Simulation summary

With r2SCAN, we obtain for C at an interstitial site near the interface between (11-20)-oriented 4H-SiC and its SiO<sub>2</sub> overlayer (0.7 Å into amorphous SiO<sub>2</sub> from interface 2, bonded to 1 C + 1 O at charge +2 and to 1 O + 2 Si at charge -2) (remark: one site in one model; includes a wider rearrangement of the stack; the same calculation in HSE06 missed its lab check) a defect effective U parameter centered on charge state +1 of -1.19 eV and a defect effective U parameter centered on charge state 0 of 2.58 eV.